DFT results

crystal, symmetry, system, functional, workfunction [eV]
Ti4MoC4 (titanium molybdenum carbide), No. 87, "(100)-oriented surface, 10.1 Å thick film", DFT-r2SCAN, 3.78